formula & space group & system & experiment & functional & result \\
\hline
GaSiAsSe & P6̄m2, no. 187 & temperature: 300 & - & Boltzmann equation in PET-MAD, on a structure that the potential relaxed and DFT didn't & ratio of coherences' conductivity κ_C to total lattice thermal conductivity at 300 K (Boltzmann equation, machine-learned force field) 0.04 %; relative contribution of four-phonon processes to the scattering of heat-carrying modes at 300 K, from the Boltzmann transport equation with a machine-learned potential 10.5 %; MFP below which phonons contribute 50% of κ_lat at 300 K (ML potential, BTE) 206.4 nm; lattice contribution to the a-axis thermal conductivity at 300 K (MLFF + BTE) 65.96 W m⁻¹ K⁻¹; lattice contribution to the thermal conductivity along b at 300 K (Boltzmann transport, ML interatomic potential) 65.96 W m⁻¹ K⁻¹; MLIP-based BTE lattice thermal conductivity along c at 300 K 1.62 W m⁻¹ K⁻¹ \\
Ba₅Au(PO₄)₃ & P6₃/m, no. 176 & - & - & r2SCAN meta-GGA & net spin moment 0.0 μ_B/atom \\
Be₂NiO₃ & P4̄m2, no. 115 & - & - & r2SCAN meta-GGA & net spin moment 0.0 μ_B/atom \\
ZnBe3Se4 & P-43m & temperature: 300 & - & HSE06 hybrid DFT & lattice thermal conductivity (LTC) along the highest-LTC direction, HSE06-BTE, 300 K 29.30 W m⁻¹ K⁻¹; average isotopically pure lattice thermal conductivity at 300 K (BTE, HSE06) 33.97 W m⁻¹ K⁻¹; relative contribution of four-phonon processes to the scattering of heat-carrying modes at 300 K, from the Boltzmann transport equation with HSE06 6.3 %; phonon mean free path at which the normalized cumulative κ_L reaches 0.5 (BTE with HSE06, T = 300 K) 176.3 nm; κ_lat (a axis, 300 K, HSE06 BTE) 29.30 W m⁻¹ K⁻¹; lattice thermal conductivity along the b axis at 300 K from the Boltzmann transport equation with HSE06 29.30 W m⁻¹ K⁻¹ \\
zinc-blende AlP & F4̄3m, no. 216 & - & formation enthalpy = -166.5 kJ/mol (single crystal, 298 K) & r2SCAN meta-GGA & ΔH_f -0.7 eV atom⁻¹ \\
Li6Cu16Si7 & Fm-3m & - & - & r2SCAN meta-GGA & ΔH_f -0.2 eV atom⁻¹ \\
GaAl₃N₄ & P3m1, no. 156 & - & - & Boltzmann equation in the hybrid HSE06 & κ_C/(κ_P + κ_C) at 300 K (phonon BTE, HSE06) 0.00 %; ratio of κ_L along the most conductive direction to that along the least conductive at 300 K (Boltzmann transport, HSE06) 2.25; lattice thermal conductivity along the least conductive direction at 300 K (BTE, HSE06) 87.44 W m⁻¹ K⁻¹; mean frequency-normalised phonon linewidth at 300 K from HSE06 Boltzmann transport 0.20 %; HSE06-BTE ⟨κ_l⟩ at 300 K 160.07 W m⁻¹ K⁻¹; HSE06 mean lattice thermal conductivity κ_lat at 300 K including boundary scattering in 20 nm grains 20.8 W m⁻¹ K⁻¹ \\
chalcopyrite ZnGeSb₂ & - & - & - & HSE06+D3 & net spin moment 0.0 μ_B/atom \\
Tl₂GeTe₅ & I4/mcm, no. 140 & - & Tl2GeTe5 (tetragonal, P4/mbm): density = 7.34 g/cm³ (X-ray density) & r2SCAN+rVV10 & ρ 7.12 g/cc; decomposition energy (negative if stable) 12 meV per atom; cohesive energy of the solid 2.82 eV atom⁻¹ \\
Zr₂N₂Te & P3̄m1, no. 164 & - & - & r2SCAN meta-GGA & net spin moment 0.0 μ_B/atom \\
Li₄Si₂H & Cmmm, no. 65 & - & - & r2SCAN meta-GGA & ρ 1.55 g/cc; decomposition energy (negative if stable) -3 meV per atom; cohesive energy of the solid 2.88 eV atom⁻¹; DOS(E_F) 0.08 per eV per atom \\
Mg₄Se₃S & R3m, no. 160 & - & - & r2SCAN+rVV10 & elastic shear modulus 18 GPa; Young's modulus 48 GPa \\